{"compound": "HCl-assisted aqueous H2O2 oxidation of Si-H in the Si(SiH3)2(OH)-H model cluster of silicon", "system": "3 additional explicit water molecules, 1 M preassociated etchant, stepwise oxidation", "method": "ωB97M-V/C-PCM//B3LYP-D4", "remark": "this method missed its lab check", "relative Gibbs energy of the pre-reactive complex (25 °C, separated reactants as zero) [kJ mol⁻¹]": 23.5, "G(TS1) − G(separated reactants) for Si–O bond formation with H transfer at 25 °C [kJ mol⁻¹]": 38.8, "Gibbs energy change from the separated reactants to the first intermediate (adduct) at 25 °C [kJ mol⁻¹]": 35.9, "relative free energy of the second transition structure (H transfer) at 25 °C, with the sum of the isolated reactants set to zero [kJ mol⁻¹]": 41.3, "second-intermediate free energy referenced to the free reactants (adduct, 25 °C) [kJ mol⁻¹]": 32.9, "Gibbs energy of the third transition state relative to the separated reactants (H-O forms, Si-H breaks, O-O breaks and 3 H transfers, 25 °C) [kJ/mol]": 98.0}
{"compound": "the aqueous cleavage of the Sn-O bond of Sn(OH)3-OSn(OH)3 (a cluster model of SnO2) by H3PO4", "system": "1 further explicit water, etchant at 1 mol/L, a path on which the metal first binds the new group", "method": "LC-ωPBE-D3(BJ)/SMD//B3LYP-D4", "remark": "this method missed its lab check; includes the metal's uptake of water; the metal may hold too few waters; forms with a further bridge, which can be much lower, were left out", "relative Gibbs energy of the pre-reactive complex (25 °C, separated reactants as zero) [kJ mol⁻¹]": -24.7, "ΔG of the first intermediate (bond unbroken, new non-aqua ligand on the metal) vs. separated reactants at 25 °C [kJ mol⁻¹]": -75.3, "relative free energy of the second transition structure (H transfer) at 25 °C, with the sum of the isolated reactants set to zero [kJ mol⁻¹]": -57.6, "ΔG(IM2) relative to isolated reactants (bond unbroken, new metal-bound group other than H₂O, T = 25 °C) [kJ mol⁻¹]": -70.3, "G_rel of the product complex (25 °C, reference: infinitely separated reactants) [kJ mol⁻¹]": -31.8}
{"compound": "aqueous cleavage of the Si-Ge bond of Si(OH)2-Ge on an edge of a ten-atom cage cut from silicon and capped with H, as on a (100) face, with Si elsewhere (a cluster model of SiGe) by F⁻", "system": "with 3 extra explicit water molecules and 1 M etchant, via an associative route", "method": "ωB97M-V/SMD//B3LYP-D4", "remark": "this method missed its lab check", "relative Gibbs energy of the pre-reactive complex (25 °C, separated reactants as zero) [kJ mol⁻¹]": 10.8, "ΔG_TS1 relative to the sum of the isolated reactants (Si–F bond making, T = 25 °C) [kJ mol⁻¹]": 34.1, "Gibbs energy change from the separated reactants to the first intermediate (adduct) at 25 °C [kJ mol⁻¹]": 9.4, "Gibbs free energy change ΔG on going from the separated reactants to the second TS (Si–Ge scission) at 25 °C [kJ mol⁻¹]": 9.7, "Gibbs free energy of the second intermediate (bond cleaved, new group on the central atom) relative to the separated reactants at 25 °C [kJ mol⁻¹]": -8.9, "ΔG(TS3, H transfer) vs. separated reactants at 25 °C [kJ mol⁻¹]": 13.0}
{"compound": "aqueous-phase reaction of HF2⁻ with SiF3-SiH2OH (Si cluster model) that breaks the Si-Si bond", "system": "with 3 extra explicit water molecules and 1 M etchant, via an associative route", "method": "r²SCAN-D4/SMD//B3LYP-D4", "remark": "this method missed its lab check", "relative Gibbs energy of the pre-reactive complex (25 °C, separated reactants as zero) [kJ mol⁻¹]": -0.1, "ΔG_TS1 relative to the sum of the isolated reactants (Si–F bond making, T = 25 °C) [kJ mol⁻¹]": 2.7, "Gibbs energy change from the separated reactants to the first intermediate (adduct) at 25 °C [kJ mol⁻¹]": -33.1, "Gibbs energy change from the separated reactants to transition state 2 (formation of the Si–F bond accompanied by hydrogen transfer) at 25 °C [kJ mol⁻¹]": -10.6, "second-intermediate free energy referenced to the free reactants (adduct, 25 °C) [kJ mol⁻¹]": -17.6, "G(TS3) − G(separated reactants), Si–Si breaks, 25 °C [kJ mol⁻¹]": 30.7}
{"compound": "acid hydrolysis of the Si–C bond in Si(OH)3-CH2Si(OH)3 (a cluster model of SiC or SiCO) by H3O⁺ in aqueous solution", "system": "dissociative reaction path, 1 M etchant, 3 added explicit waters", "method": "r²SCAN-D4/SMD//B3LYP-D4", "remark": "this method missed its lab check; probably too high, as the hydronium must stay beside the bond", "relative Gibbs energy of the pre-reactive complex (25 °C, separated reactants as zero) [kJ mol⁻¹]": 21.9, "Gibbs free energy of the first transition state (H transfer) relative to the separated reactants at 25 °C [kJ mol⁻¹]": 143.6, "Gibbs free energy of the first intermediate (bond intact) relative to the separated reactants at 25 °C [kJ mol⁻¹]": 121.0, "Gibbs free energy change ΔG on going from the separated reactants to the second TS (Si–C scission and hydrogen transfer) at 25 °C [kJ mol⁻¹]": 137.2, "ΔG of IM2 relative to isolated reactants at 25 °C (bond broken, vacated site empty) [kJ mol⁻¹]": 124.9, "G_rel of the product complex (25 °C, reference: infinitely separated reactants) [kJ mol⁻¹]": -60.4}
{"compound": "aqueous-phase rupture of the Ge–H bond of GeH3-H by the HF2⁻ anion, with the NH4⁺ cation", "system": "adduct-free direct pathway, 1 M etchant as a preformed complex, 3 added explicit waters", "method": "DLPNO-CCSD(T)/CBS//B3LYP-D4 plus ωB97M-V/SMD solvation", "remark": "this method missed its lab check", "relative Gibbs energy of the pre-reactive complex (25 °C, separated reactants as zero) [kJ mol⁻¹]": 30.0, "transition-state Gibbs energy with respect to the separated reactants at 25 °C (Ge-F bond forming, Ge-H bond breaking, hydrogen transfer) [kJ mol⁻¹]": 144.1, "G_rel of the product complex (25 °C, reference: infinitely separated reactants) [kJ mol⁻¹]": 27.8}
{"compound": "the aqueous cleavage of the Si-O bond of Si((CH2)3NH2)(OH)2-OSiH3 (a cluster model of a low-k film or a silane's monolayer) by H3PO4", "system": "3 further explicit waters, etchant at 1 mol/L, associative path", "method": "PBE0-D3(BJ)/SMD//B3LYP-D4", "remark": "this method missed its lab check", "relative Gibbs energy of the pre-reactive complex (25 °C, separated reactants as zero) [kJ mol⁻¹]": -27.5, "free energy of the adduct intermediate relative to the isolated reactants at 25 °C [kJ mol⁻¹]": 12.4, "G_rel of transition state 2 (H transfer and Si–O bond rupture, 25 °C, zero at the isolated reactants) [kJ mol⁻¹]": 29.7, "G_rel of the product complex (25 °C, reference: infinitely separated reactants) [kJ mol⁻¹]": -30.2}
{"compound": "aqueous cleavage of the Ge-O bond of Ge(GeH3)3-OH (a cluster model of germanium) by water", "system": "in neat water with 3 additional explicit waters, associative route", "method": "r²SCAN-D4/SMD//B3LYP-D4", "remark": "this method missed its lab check", "relative Gibbs energy of the pre-reactive complex (25 °C, separated reactants as zero) [kJ mol⁻¹]": 9.1, "free energy of the adduct intermediate relative to the isolated reactants at 25 °C [kJ mol⁻¹]": 99.6, "G_rel of the product complex (25 °C, reference: infinitely separated reactants) [kJ mol⁻¹]": 10.6}
{"compound": "Si–O bond cleavage in water of the SiON model cluster Si(NH2)3–OSiH3 by F⁻ accompanied by NH4⁺", "system": "with 3 extra water molecules treated explicitly, 1 mol L⁻¹ preassembled etchant, via an associative pathway", "method": "LC-ωPBE-D3(BJ)/SMD//B3LYP-D4", "remark": "this method missed its lab check", "relative Gibbs energy of the pre-reactive complex (25 °C, separated reactants as zero) [kJ mol⁻¹]": 32.5, "G(TS1) − G(separated reactants) for Si–O bond formation with H transfer at 25 °C [kJ mol⁻¹]": 54.3, "Gibbs energy change from the separated reactants to the first intermediate (adduct) at 25 °C [kJ mol⁻¹]": -4.1, "relative free energy of the second transition structure (H transfer) at 25 °C, with the sum of the isolated reactants set to zero [kJ mol⁻¹]": 6.9, "second-intermediate free energy referenced to the free reactants (adduct, 25 °C) [kJ mol⁻¹]": -23.1, "Gibbs energy of the third activated complex (Si-F bond forming) minus the summed Gibbs energies of the individual reactants at 25 °C [kJ mol⁻¹]": 25.2}
{"compound": "the aqueous cleavage of the Ta-N bond of TaO(OH)2-NHTaO(OH)2 (a cluster model of the oxidised surface of a nitride of Ta) by H3PO4", "system": "3 further explicit waters, etchant at 1 mol/L, a path on which the metal first binds the new group", "method": "r²SCAN-D4/SMD//B3LYP-D4", "remark": "this method missed its lab check; includes the metal's uptake of water; the metal may hold too few waters; forms with a further bridge, which can be much lower, were left out", "relative Gibbs energy of the pre-reactive complex (25 °C, separated reactants as zero) [kJ mol⁻¹]": -109.8, "ΔG_TS1 relative to the sum of the isolated reactants (Ta–O bond making, T = 25 °C) [kJ mol⁻¹]": -99.8, "ΔG of the first intermediate (bond unbroken, new non-aqua ligand on the metal) vs. separated reactants at 25 °C [kJ mol⁻¹]": -144.8, "ΔG‡(TS2) with respect to the separated reactants for Ta–O bond formation at 25 °C [kJ mol⁻¹]": -121.6, "ΔG(IM2) relative to isolated reactants (bond unbroken, new metal-bound group other than H₂O, T = 25 °C) [kJ mol⁻¹]": -150.6, "G_rel of the product complex (25 °C, reference: infinitely separated reactants) [kJ mol⁻¹]": -189.8}
{"compound": "Ge–Si bond oxidation in Ge(SiH3)2(OH)-SiH3 (SiGe cluster model) by aqueous H2SO5", "system": "+3 explicit H2O, [preassociated etchant] = 1 M, one-step oxidation", "method": "r²SCAN-D4/SMD//B3LYP-D4", "remark": "this method missed its lab check", "relative Gibbs energy of the pre-reactive complex (25 °C, separated reactants as zero) [kJ mol⁻¹]": 10.9, "Gibbs free energy of activation from the separated reactants, Ge–O and Si–O forming, Ge–Si and O–O breaking, 2 H transferred, T = 25 °C [kJ mol⁻¹]": 48.3, "G_rel of the product complex (25 °C, reference: infinitely separated reactants) [kJ mol⁻¹]": -426.8}
{"compound": "the aqueous oxidation of the Si-Si bond of SiF3-SiH2SiH3 (a cluster model of silicon) by HO2⁻", "system": "3 further explicit waters, etchant at 1 mol/L, multistep oxidation", "method": "PBE0-D3(BJ)/SMD//B3LYP-D4", "remark": "this method missed its lab check", "relative Gibbs energy of the pre-reactive complex (25 °C, separated reactants as zero) [kJ mol⁻¹]": 21.6, "Gibbs energy change from the separated reactants to the first intermediate (adduct) at 25 °C [kJ mol⁻¹]": -62.7, "Gibbs free energy of TS2 (Si–O bond formation and 3 H transfers) relative to the separated reactants at 25 °C [kJ mol⁻¹]": -0.9, "second-intermediate free energy referenced to the free reactants (adduct, 25 °C) [kJ mol⁻¹]": -27.0, "relative Gibbs energy of TS3 (Si-O scission, 25 °C, separated reactants = 0) [kJ mol⁻¹]": -26.8, "ΔG(separated reactants → adduct IM3) at 25 °C [kJ mol⁻¹]": -57.5}
{"compound": "Si nitride Si-N scission by H3PO4 (Si(OH)3-NH2 cluster, aqueous phase)", "system": "with 6 extra explicit water molecules and 1 M etchant, via an associative route", "method": "LC-ωPBE-D3(BJ)/SMD//B3LYP-D4", "remark": "this method missed its lab check", "relative Gibbs energy of the pre-reactive complex (25 °C, separated reactants as zero) [kJ mol⁻¹]": -5.3, "free energy of the adduct intermediate relative to the isolated reactants at 25 °C [kJ mol⁻¹]": -27.4, "Gibbs free energy change ΔG on going from the separated reactants to the second TS (Si–N scission) at 25 °C [kJ mol⁻¹]": 6.2, "G_rel of the product complex (25 °C, reference: infinitely separated reactants) [kJ mol⁻¹]": -65.0}
{"compound": "hydrolysis of the Ga–N bond in the GaN cluster model Ga(OH)F(H2O)-NHGa(OH)2(H2O) by H2O in aqueous solution", "system": "hydrolysis in pure water, 3 additional explicit water molecules", "method": "ωB97M-V/C-PCM//B3LYP-D4", "remark": "this method missed its lab check; includes the metal's uptake of water; the metal may hold too few waters; forms with a further bridge, which can be much lower, were left out", "relative Gibbs energy of the pre-reactive complex (25 °C, separated reactants as zero) [kJ mol⁻¹]": -6.8, "Gibbs energy of activation Δ‡G from separated reactants (gallium–nitrogen bond cleavage, T = 25 °C) [kJ mol⁻¹]": 37.5, "G_rel of the product complex (25 °C, reference: infinitely separated reactants) [kJ mol⁻¹]": -23.5}
{"compound": "breaking of the Si-O bond in a cluster model of SiO2, SiF3-OSi(OH)3, on reaction with HF in the aqueous phase", "system": "with 2 extra explicit water molecules and 1 M etchant, via an associative route", "method": "ωB97M-V/C-PCM//B3LYP-D4", "remark": "this method missed its lab check", "relative Gibbs energy of the pre-reactive complex (25 °C, separated reactants as zero) [kJ mol⁻¹]": 23.3, "G(TS1) − G(separated reactants) for Si–F bond formation with H transfer at 25 °C [kJ mol⁻¹]": 46.3, "Gibbs energy change from the separated reactants to the first intermediate (adduct) at 25 °C [kJ mol⁻¹]": 19.8, "Gibbs energy change from the separated reactants to transition state 2 (formation of the Si–O bond accompanied by hydrogen transfer) at 25 °C [kJ mol⁻¹]": 55.9, "second-intermediate free energy referenced to the free reactants (adduct, 25 °C) [kJ mol⁻¹]": 16.6, "relative Gibbs energy of TS3 (Si-O scission and H transfer, 25 °C, separated reactants = 0) [kJ mol⁻¹]": 36.4}
{"compound": "aqueous hydrolysis, with H3PO4 assisting, of the Si-O bond joining Si(C2H5)(CH3)2 and OSiH3 in a silylated-oxide or low-k-film cluster model", "system": "3 extra explicit H2O, [etchant] = 1 M, direct route, no adduct", "method": "r²SCAN-D4/SMD//B3LYP-D4", "remark": "this method missed its lab check", "relative Gibbs energy of the pre-reactive complex (25 °C, separated reactants as zero) [kJ mol⁻¹]": 11.5, "Gibbs free energy of the transition state (Si–O formation, Si–O cleavage and 2 H transfers) relative to the separated reactants at 25 °C [kJ mol⁻¹]": 101.7, "G_rel of the product complex (25 °C, reference: infinitely separated reactants) [kJ mol⁻¹]": 22.7}
{"compound": "the aqueous oxidation of the Ge-Ge bond of GeH(OH)2-GeH3 (a cluster model of germanium) by H2O2 with F⁻", "system": "3 further explicit waters, etchant at 1 mol/L, its parts already together, multistep oxidation", "method": "r²SCAN-D4/SMD//B3LYP-D4", "remark": "this method missed its lab check", "relative Gibbs energy of the pre-reactive complex (25 °C, separated reactants as zero) [kJ mol⁻¹]": 9.0, "Gibbs activation energy ΔG‡ of TS1 measured from the separate reactants (2 H transfers with formation of the Ge-O bond, 25 °C) [kJ mol⁻¹]": 53.8, "free energy of the adduct intermediate relative to the isolated reactants at 25 °C [kJ mol⁻¹]": 46.4, "Gibbs free energy change from the separate reactants to transition state 2 (Ge–O bond formation, Ge–Ge and O–O bond rupture, H transfer) at 25 °C [kJ mol⁻¹]": 75.4, "G_rel of the product complex (25 °C, reference: infinitely separated reactants) [kJ mol⁻¹]": -368.8}
{"compound": "the aqueous cleavage of the B-O bond of B(OH)2-OSi(OH)3 (a cluster model of borosilicate glass) by HF", "system": "6 further explicit waters, etchant at 1 mol/L, associative path", "method": "ωB97M-V/C-PCM//B3LYP-D4", "remark": "this method missed its lab check", "relative Gibbs energy of the pre-reactive complex (25 °C, separated reactants as zero) [kJ mol⁻¹]": 8.4, "G(TS1) − G(separated reactants) for B–F bond formation with H transfer at 25 °C [kJ mol⁻¹]": 50.6, "Gibbs energy change from the separated reactants to the first intermediate (adduct) at 25 °C [kJ mol⁻¹]": 18.8, "relative free energy of the second transition structure (H transfer) at 25 °C, with the sum of the isolated reactants set to zero [kJ mol⁻¹]": 38.1, "second-intermediate free energy referenced to the free reactants (adduct, 25 °C) [kJ mol⁻¹]": 27.3, "relative Gibbs energy of TS3 (B-O scission, 25 °C, separated reactants = 0) [kJ mol⁻¹]": 32.6}
{"compound": "aqueous oxidation of the Si-Si bond of Si(OH)3-SiH2CH3 (a cluster model of carbon-doped silicon) by H2O2", "system": "3 more waters included explicitly, 1 mol dm⁻³ etchant, oxidation proceeds stepwise", "method": "ωB97M-V/C-PCM//B3LYP-D4", "remark": "this method missed its lab check", "relative Gibbs energy of the pre-reactive complex (25 °C, separated reactants as zero) [kJ mol⁻¹]": 19.0, "Gibbs activation energy ΔG‡ of TS1 measured from the separate reactants (3 H transfers with formation of the Si-O bond, 25 °C) [kJ mol⁻¹]": 94.3, "free energy of the adduct intermediate relative to the isolated reactants at 25 °C [kJ mol⁻¹]": 56.5, "Gibbs free energy change from the separate reactants to transition state 2 (Si–O bond formation, Si–Si and O–O bond rupture, H transfer) at 25 °C [kJ mol⁻¹]": 101.9, "G_rel of the product complex (25 °C, reference: infinitely separated reactants) [kJ mol⁻¹]": -555.4}
{"compound": "aqueous cleavage of the Si-C bond of Si(OH)2F-CH2SiH3 (a cluster model of SiC or SiCO) by OH⁻ with N(CH3)4⁺", "system": "with 3 extra water molecules treated explicitly, 1 mol L⁻¹ preassembled etchant, via an associative pathway", "method": "ωB97M-V/SMD//B3LYP-D4", "remark": "this method missed its lab check", "relative Gibbs energy of the pre-reactive complex (25 °C, separated reactants as zero) [kJ mol⁻¹]": -28.1, "ΔG_TS1 relative to the sum of the isolated reactants (Si–O bond making, T = 25 °C) [kJ mol⁻¹]": 29.2, "free energy of the adduct intermediate relative to the isolated reactants at 25 °C [kJ mol⁻¹]": -6.0, "Gibbs free energy change ΔG on going from the separated reactants to the second TS (Si–C scission and hydrogen transfer) at 25 °C [kJ mol⁻¹]": 86.5, "G_rel of the product complex (25 °C, reference: infinitely separated reactants) [kJ mol⁻¹]": -100.8}
{"compound": "aqueous-phase oxidative attack of H2SO5 on the Ge–Ge bond of a GeH(GeH3)(OH)-GeH3 cluster representing germanium", "system": "3 additional explicit water molecules, 1 M preassociated etchant, stepwise oxidation", "method": "PBE0-D3(BJ)/SMD//B3LYP-D4", "remark": "this method missed its lab check", "relative Gibbs energy of the pre-reactive complex (25 °C, separated reactants as zero) [kJ mol⁻¹]": 4.8, "Gibbs energy change from the separated reactants to the first intermediate (adduct) at 25 °C [kJ mol⁻¹]": 17.9, "second-intermediate free energy referenced to the free reactants (adduct, 25 °C) [kJ mol⁻¹]": 20.6, "Gibbs energy of the third transition state relative to the separated reactants (2 Ge-O bonds form, Ge-Ge breaks and O-O breaks, 25 °C) [kJ/mol]": 88.9, "G_rel of the product complex (25 °C, reference: infinitely separated reactants) [kJ mol⁻¹]": -366.8}
{"compound": "Zr-O scission by HO2⁻(aq) (no O-O scission in the anion, ZrO2 modeled as the cluster Zr(OH)3-OZr(OH)3)", "system": "3 additional explicit H₂O, etchant at 1 mol L⁻¹, path starting with binding of the new group at the metal center", "method": "ωB97M-V/C-PCM//B3LYP-D4", "remark": "this method missed its lab check; includes the metal's uptake of water; the metal may hold too few waters; forms with a further bridge, which can be much lower, were left out", "relative Gibbs energy of the pre-reactive complex (25 °C, separated reactants as zero) [kJ mol⁻¹]": -142.0, "ΔG_TS1 relative to the sum of the isolated reactants (Zr–O bond making, T = 25 °C) [kJ mol⁻¹]": -128.6, "ΔG of the first intermediate (bond unbroken, new non-aqua ligand on the metal) vs. separated reactants at 25 °C [kJ mol⁻¹]": -180.2, "ΔG(IM2) relative to isolated reactants (bond unbroken, new metal-bound group other than H₂O, T = 25 °C) [kJ mol⁻¹]": -177.5, "ΔG(TS3, H transfer) vs. separated reactants at 25 °C [kJ mol⁻¹]": -138.8, "ΔG of INT3 vs. separated reactants (bond intact, new ligand other than H2O on the metal, 25 °C) [kJ mol⁻¹]": -192.9}
{"compound": "the aqueous cleavage of the Si-N bond of Si(NHSiH3)2(NH2)-NH2 (a cluster model of silicon nitride) by two HF", "system": "3 further explicit waters, etchant at 1 mol/L, its parts already together, associative path", "method": "ωB97M-V/C-PCM//B3LYP-D4", "remark": "this method missed its lab check", "relative Gibbs energy of the pre-reactive complex (25 °C, separated reactants as zero) [kJ mol⁻¹]": -8.9, "G(TS1) − G(separated reactants) for Si–F bond formation with H transfer at 25 °C [kJ mol⁻¹]": 12.2, "Gibbs energy change from the separated reactants to the first intermediate (adduct) at 25 °C [kJ mol⁻¹]": -37.4, "ΔG(TS2, 2 H transfers) vs. separated reactants at 25 °C [kJ mol⁻¹]": -34.5, "second-intermediate free energy referenced to the free reactants (adduct, 25 °C) [kJ mol⁻¹]": -68.8, "relative Gibbs energy of TS3 (Si-N scission, 25 °C, separated reactants = 0) [kJ mol⁻¹]": -30.9}
{"compound": "cleavage of the In–O bond by aqueous HF2⁻ in the In(OH)2(H2O)-OIn(OH)2(H2O) cluster model of In2O3", "system": "3 additional explicit H₂O, etchant at 1 mol L⁻¹, path starting with binding of the new group at the metal center", "method": "LC-ωPBE-D3(BJ)/SMD//B3LYP-D4", "remark": "this method missed its lab check; includes the metal's uptake of water; the metal may hold too few waters; forms with a further bridge, which can be much lower, were left out", "relative Gibbs energy of the pre-reactive complex (25 °C, separated reactants as zero) [kJ mol⁻¹]": -54.8, "free energy of activation for step 1 (In-O bond rupture with In-F bond formation) relative to the separate reactants at 25 °C [kJ mol⁻¹]": -19.4, "ΔG of the first intermediate (bond unbroken, new non-aqua ligand on the metal) vs. separated reactants at 25 °C [kJ mol⁻¹]": -71.6}
{"compound": "aqueous hydrolysis, with H3PO4 assisting, of the Si-O bond joining Si(CH3)3 and OSi(OH)3 in a silylated-oxide or low-k-film cluster model", "system": "3 extra explicit H2O, [etchant] = 1 M, direct route, no adduct", "method": "LC-ωPBE-D3(BJ)/SMD//B3LYP-D4", "remark": "this method missed its lab check", "relative Gibbs energy of the pre-reactive complex (25 °C, separated reactants as zero) [kJ mol⁻¹]": 22.9}
{"compound": "reaction of the F⁻ anion with SiH2(OH)–Ge(SiH3)3 (model compound for SiGe) that cleaves the Si–Ge linkage in water", "system": "with 3 extra explicit water molecules and 1 M etchant, via an associative route", "method": "ωB97M-V/C-PCM//B3LYP-D4", "remark": "this method missed its lab check", "relative Gibbs energy of the pre-reactive complex (25 °C, separated reactants as zero) [kJ mol⁻¹]": 22.5, "ΔG_TS1 relative to the sum of the isolated reactants (Si–F bond making, T = 25 °C) [kJ mol⁻¹]": 33.4, "ΔG(TS3, H transfer) vs. separated reactants at 25 °C [kJ mol⁻¹]": 11.7, "G_rel of the product complex (25 °C, reference: infinitely separated reactants) [kJ mol⁻¹]": -41.3}
{"compound": "the aqueous cleavage of the Si-O bond of Si(C(CH3)3)(CH3)2-OSiH3 (a cluster model of a silylated oxide or low-k film) by F⁻", "system": "3 further explicit waters, etchant at 1 mol/L, associative path", "method": "PBE0-D3(BJ)/SMD//B3LYP-D4", "remark": "this method missed its lab check", "relative Gibbs energy of the pre-reactive complex (25 °C, separated reactants as zero) [kJ mol⁻¹]": 34.7, "ΔG_TS1 relative to the sum of the isolated reactants (Si–F bond making, T = 25 °C) [kJ mol⁻¹]": 109.0, "free energy of the adduct intermediate relative to the isolated reactants at 25 °C [kJ mol⁻¹]": 107.6, "Gibbs free energy change ΔG on going from the separated reactants to the second TS (Si–O scission) at 25 °C [kJ mol⁻¹]": 116.1, "G_rel of the product complex (25 °C, reference: infinitely separated reactants) [kJ mol⁻¹]": 54.2}
{"compound": "F⁻ attack with NH4⁺ on the Ge-Ge bond of GeH(GeH3)(OH)-GeH3 in aqueous solution (germanium cluster model)", "system": "adduct-free direct pathway, 1 M etchant as a preformed complex, 3 added explicit waters", "method": "r²SCAN-D4/SMD//B3LYP-D4", "remark": "this method missed its lab check", "relative Gibbs energy of the pre-reactive complex (25 °C, separated reactants as zero) [kJ mol⁻¹]": 15.5, "ΔG(TS1) vs. separated reactants (Ge-F forms, Ge-Ge breaks, 25 °C) [kJ mol⁻¹]": 111.0, "G(INT1) − G(separated reactants), bond-cleaved species with a new group at the center, 25 °C [kJ mol⁻¹]": 106.6, "Gibbs free energy of the second intermediate (bond cleaved, new group on the central atom) relative to the separated reactants at 25 °C [kJ mol⁻¹]": 113.3, "ΔG(TS3, H transfer) vs. separated reactants at 25 °C [kJ mol⁻¹]": 115.1, "G_rel of the product complex (25 °C, reference: infinitely separated reactants) [kJ mol⁻¹]": 37.9}
{"compound": "cleavage of the Si–O bond by aqueous OH⁻ in the Si(OSiH3)(OH)2-OSiH3 cluster model of SiO2", "system": "associative path, 1 extra explicit water, 1 M etchant", "method": "PBE0-D3(BJ)/SMD//B3LYP-D4", "remark": "this method missed its lab check; with so few waters the separated reactants lie too high, so the etchant seems too reactive", "relative Gibbs energy of the pre-reactive complex (25 °C, separated reactants as zero) [kJ mol⁻¹]": -33.6, "G(TS1) − G(separated reactants) for Si–O bond formation with H transfer at 25 °C [kJ mol⁻¹]": 23.8, "free energy of the adduct intermediate relative to the isolated reactants at 25 °C [kJ mol⁻¹]": -21.7, "Gibbs free energy change ΔG on going from the separated reactants to the second TS (Si–O scission) at 25 °C [kJ mol⁻¹]": 2.3, "G_rel of the product complex (25 °C, reference: infinitely separated reactants) [kJ mol⁻¹]": -36.9}
{"compound": "the aqueous cleavage of the Si-N bond of Si(OH)3-NHSi(NH2)3 (a cluster model of silicon nitride) by OH⁻", "system": "3 further explicit waters, etchant at 1 mol/L, associative path", "method": "PBE0-D3(BJ)/SMD//B3LYP-D4", "remark": "this method missed its lab check", "relative Gibbs energy of the pre-reactive complex (25 °C, separated reactants as zero) [kJ mol⁻¹]": 0.3, "ΔG_TS1 relative to the sum of the isolated reactants (Si–O bond making, T = 25 °C) [kJ mol⁻¹]": 47.5, "Gibbs energy change from the separated reactants to the first intermediate (adduct) at 25 °C [kJ mol⁻¹]": 27.3, "relative free energy of the second transition structure (H transfer) at 25 °C, with the sum of the isolated reactants set to zero [kJ mol⁻¹]": 53.6, "second-intermediate free energy referenced to the free reactants (adduct, 25 °C) [kJ mol⁻¹]": 37.6, "relative Gibbs energy of TS3 (Si-N scission and H transfer, 25 °C, separated reactants = 0) [kJ mol⁻¹]": 40.6}
{"compound": "Ge–H oxidation in Ge(SiH3)3–H (SiGe model cluster) by ClO⁻(aq)", "system": "+3 explicit H2O, 1 M etchant, 1-step oxidation", "method": "LC-ωPBE-D3(BJ)/SMD//B3LYP-D4", "remark": "this method missed its lab check", "relative Gibbs energy of the pre-reactive complex (25 °C, separated reactants as zero) [kJ mol⁻¹]": 42.4, "Gibbs energy of the transition state relative to the separated reactants (Ge-O forms, H-O forms, Ge-H breaks and O-Cl breaks, 25 °C) [kJ/mol]": 135.6, "G_rel of the product complex (25 °C, reference: infinitely separated reactants) [kJ mol⁻¹]": -298.3}
{"compound": "acid hydrolysis of the W–O bond in the WO3 cluster model WO2(OH)-OWO2OH by aqueous H3O⁺", "system": "extra explicit H2O: 6, etchant: 1 mol/L, reaction type: hydrolysis", "method": "ωB97M-V/C-PCM//B3LYP-D4", "remark": "this method missed its lab check; includes the metal's uptake of water; the metal may hold too few waters; forms with a further bridge, which can be much lower, were left out", "relative Gibbs energy of the pre-reactive complex (25 °C, separated reactants as zero) [kJ mol⁻¹]": -91.4, "Gibbs energy of activation Δ‡G from separated reactants (tungsten–oxygen bond cleavage, T = 25 °C) [kJ mol⁻¹]": -27.2, "G_rel of the product complex (25 °C, reference: infinitely separated reactants) [kJ mol⁻¹]": -54.5}